First-principles data

At the rev-vdW-DF2 level, the CH$_{3}$CO + O → CH$_{2}$CO + OH reaction with all species adsorbed on Ru(10$\bar{1}$5) (remark: not checked against measurements) shows a reaction energy E$_{rxn}$, non-interacting separate adsorbates of 0.12 eV.
At the r2SCAN+rVV10 level, monoclinic P21/c Hf$_{0.5}$Zr$_{0.5}$O$_{2}$ doped with 6.25% Ge on the cation sites (epitaxial constraint: polar phase (001), biaxial strain 0%, orientation of lowest energy for this phase, 1 SQS, Hf$_{15}$Zr$_{15}$Ge$_{2}$O$_{64}$) (remark: not checked against measurements) shows a mean static k value at fixed strain of 19.1, a clamped static out-of-plane κ for the long axis along the film normal and the 2-fold axis in the film plane of 16.0, a tr(ε$_{∞}$)/3 of 4.75, an ε$_{min}$^S (static, smallest principal value) of 15.9, an ε$_{2}$^S (static, ε$_{1}$^S ≤ ε$_{2}$^S ≤ ε$_{3}$^S, principal values) of 20.5 and an ε$_{max}$^S (static, largest principal value) of 20.9.
According to rev-vdW-DF2, Al/Ni-terminated NiAl(110) with one Ni atom 4.2 Å below the surface replaced by H (H sits at the side of the vacancy, whose formation is included) (remark: this method missed its lab check on pure metals) has a substitution energy (H taken from gaseous ½ H2, Ni returned to ferromagnetic solid Ni) of 1.40 eV.
At the HSE06 ΔSCF on r2SCAN geometries level, a Zn atom (neighbours O at 1.98, 2.07, 2.12 and 2.17 Å; H at 1.73 Å; nearest metal Zn at 2.78 Å; 1.73 Å from the defect) at interstitial H (charge -1; as H on metal; nearest metals Zn at 1.7 Å, In at 1.9 Å, Zn at 2.6 Å, Ga at 2.8 Å and Ga at 3.0 Å) in amorphous InGaZnO$_{4}$ cooled from the melt at 270 K/ps (remark: not checked against measurements; a learned potential made the glass; usually not the lowest form at this charge; without the cell's charged background, about 0.2 eV higher per unit of positive charge) shows a Zn 2p core-level binding energy shift relative to the Zn average in the defect-free film of 0.17 eV.
At the a collision-limit estimate on r2SCAN-D4//PBE0-D3(BJ) level, the gas-phase reaction BiF3 → BiF2 + F (remark: not checked against measurements) shows an upper bound on log10(k∞/s⁻¹) at 200 °C of -30.7, an upper bound on log10(k∞/s⁻¹) at 300 °C of -22.4 and an upper bound on log10(k∞/s⁻¹) at 400 °C of -16.5.
According to scalar-relativistic Hartree-Fock, an isolated pair of neutral Pd and Sb atoms (lowest electronic state found, classical scattering by the repulsive part of the potential, by centre-of-mass energy) (remark: not checked against measurements) has a momentum transfer cross-section σ$_{mt}$ at a collision energy of 100 eV of 5.39 Å², a momentum transfer cross-section σ$_{mt}$ at a collision energy of 300 eV of 3.53 Å², a momentum transfer cross-section σ$_{mt}$ at a collision energy of 1000 eV of 1.97 Å² and a momentum transfer cross-section σ$_{mt}$ at a collision energy of 3000 eV of 1.08 Å².
At the HSE06 + transition-state theory with a kT/h prefactor level, oxygen vacancy (V_O) close to the interface between amorphous HfO$_{2}$ and amorphous In$_{2}$O$_{3}$ (0.3 Å into the amorphous In2O3 from interface 2, total charge +1, reaction: H in the O vacancy → the vacancy + H on a nearby anion) (remark: one path at one site in one model; the products have a lower arrangement; not checked against measurements) shows a decadic logarithm of the ZPVE-corrected rate constant of the reverse reaction in s⁻¹ at 125 °C of 5.3 and a decadic logarithm of the ZPVE-corrected rate constant of the reverse reaction in s⁻¹ at 400 °C of 8.7.
At the r²SCAN level, interstitial H at the coincidence interface of NiAl(110) with bcc Ta(110) (interstitial solute at its most stable position, 0.70 nm² of interface per solute, lattices rotated 0° and matched at 2:3 surface cells, imposed tantalum strains 0.1% and 0.1%) (remark: not checked against measurements; an idealized interface, with no sites tried inside the Ta) shows a solute segregation energy from a bulk interstitial position in NiAl (negative for binding) of -1.10 eV.
According to HSE, an N vacancy near the interface of SiO2 on Si3N4 (1.1 Å into the amorphous Si3N4 from interface 2, at a site bonded to 3 Si) (remark: one site in one model; the defect moves or rebonds away from this site; this method missed its lab check) has a thermodynamic transition level ε(+1/0) relative to the valence band maximum of amorphous Si$_{3}$N$_{4}$ of 2.29 eV, a thermodynamic transition level (+1/0), energy below the conduction band minimum of amorphous Si$_{3}$N$_{4}$ of 2.16 eV, a thermodynamic transition level ε(+1/0) relative to the valence band maximum of amorphous SiO$_{2}$ of 4.62 eV, a thermodynamic transition level (+1/0), energy below the conduction band minimum of amorphous SiO$_{2}$ of 2.86 eV, a thermodynamic transition level ε(0/-1) relative to the valence band maximum of amorphous Si$_{3}$N$_{4}$ of 2.68 eV and a thermodynamic transition level (0/-1), energy below the conduction band minimum of amorphous Si$_{3}$N$_{4}$ of 1.77 eV.
At the HSE level, C on Al's site in zinc-blende AlAs [F-43m] (neutral, 1 unpaired electron) (remark: from a small supercell, whose images affect the defect strongly) shows a C–As interatomic distance (4 closest As neighbours) of 2.15 Å and a k$_{stretch}$(C–As) for the 4 nearest As atoms of 3.0 eV/Å².
According to LDA, barium-doped HfO$_{2}$, antipolar orthorhombic phase (Pbca), 3.12% of cation sites doped, 1.56% of oxygen sites vacant as compensation (epitaxial constraint: polar phase (001), biaxial strain -2%, orientation of lowest energy for this phase, 1 SQS, Hf$_{31}$BaO$_{63}$) (remark: not checked against measurements) has a shortest lattice parameter of the pseudocubic cell of 4.879 Å, a b$_{pc}$ (a$_{pc}$ ≤ b$_{pc}$ ≤ c$_{pc}$) of 5.098 Å and a longest pseudocubic lattice parameter of 5.206 Å.
According to PBEsol + Landauer transport, the N interstitial at the (101) twin boundary of MnP-type NiSi (1.98 solutes per nm² of boundary) (remark: the same calculation in r2SCAN missed its lab check on pure metals' clean boundaries; a lower structure may exist; may not be converged) has a solute contribution to the specific grain boundary resistance of 1.04 fΩ m², a specific resistance of 2.64 fΩ m², a mean electron reflectance of 62.6 % and an areal Landauer conductance of 0.2368 ×10¹⁵ S/m².